DFT results

With ωB97M-V//r2SCAN+rVV10, we obtain for the etch step (*Si)2(*SiH)SiH + HCl(g) → (*Si)2SiHCl + *SiH2 (HCl breaking the Si-Si dimer bond) on Si(100)-(2×1), with one H on each dimer atom (1.18 nm² cell) (remark: r2SCAN+rVV10 missed its lab check on barriers) a ΔE‡ relative to the adsorbed state of 1.51 eV, an energy of the TS referenced to the separated reactants of 1.36 eV, a reverse barrier of 2.38 eV and an overall activation energy, taken as the largest climb from any state to a later one of 1.51 eV. With optB88-vdW//r2SCAN+rVV10, we obtain for the reaction O-H* + SiMe(NMe2)3 → O-SiMe(NMe2)2* + HNMe2 (SiMe(NMe2)3 = tris(dimethylamino)(methyl)silane) on methylated a-SiO2 (SiOCH model) with 2.8 Si-CH3 and 1.4 OH per nm² (slab cell with a surface area of 1.45 nm²) (remark: r2SCAN+rVV10 missed its lab check on barriers; one patch of a glass that a learned potential made; the slab may have a lower form) a ΔE‡ (from the adsorbed state) of 0.53 eV and a transition-state energy referenced to the reactants at infinite separation of -0.55 eV. Calculations on the etch step (*Ge)(*GeH)(*Si)SiH + H2O(g) → (*Ge)(*GeH)(*Si)Si(OH) + H2(g) (H2O replacing H) on Si0.5Ge0.5(100)-(2×1), with one H on each dimer atom (site with one Si atom initially bonded to one H (1.49 Å), one Si (2.36 Å) and two Ge (2.40, 2.45 Å), 1.22 nm² surface cell) with RPBE//r2SCAN+rVV10 (remark: r2SCAN+rVV10 missed its lab check on barriers; one random arrangement of the alloy) yield a ΔE‡ relative to the adsorbed state of 1.55 eV, an energy of the TS referenced to the separated reactants of 1.67 eV, a reverse barrier height referenced to the adsorbed products of 2.03 eV and an effective barrier including desorption, defined as the largest rise from any state to a later state of 1.67 eV. With RPBE//r2SCAN+rVV10, we obtain for the etch step (*N)2(*NH)Si(OH) + H2O(g) → (*N)2Si(OH)2···*NH2 (H2O adding across the Si-N back bond (to *NH), with a neighbouring group of the surface as the proton's relay) on β-Si3N4(0001) slab capped with 6.0 OH/nm² and 6.0 NH/nm² (1.50 nm² slab model) (remark: r2SCAN+rVV10 missed its lab check on barriers; the surface is metastable, as it has a lower form) an intrinsic activation barrier (referenced to the adsorbed reactants) of 2.17 eV, a ΔE‡ measured from the separated reactants of 1.94 eV and a reverse barrier of 0.28 eV. Calculations on the reaction Mo(CO)6 → Mo(CO)5* + CO on amorphous HfO2 with 6.7 OH per nm² (1.19 nm² cell) with ωB97M-V//r2SCAN+rVV10 (remark: r2SCAN+rVV10 missed its lab check on barriers; one patch of a glass that a learned potential made) yield a ΔE‡ (from the adsorbed state) of 1.16 eV and a transition-state energy referenced to the reactants at infinite separation of 0.35 eV. Calculations on the etch step H(g) → H (on its neighbour Ge), with none of the surface's bonds parted (the first reaction of H• near the Ge-Ge back bond of (*Ge)3GeCl) on Ge(111), with one Cl on each top Ge atom (1.25 nm² cell) with HSE06-D3(BJ)//r2SCAN+rVV10 with a CCSD(T) cluster correction (remark: this method missed its lab check on barriers; a lower path may exist; another bond may react more easily; semilocal DFT tends to lower or remove radicals' barriers; the saddle may be that of another motion) yield a ΔE‡ relative to the adsorbed state of 0.18 eV, an energy of the TS referenced to the separated reactants of 0.17 eV and an overall activation energy, taken as the largest climb from any state to a later one of 0.18 eV.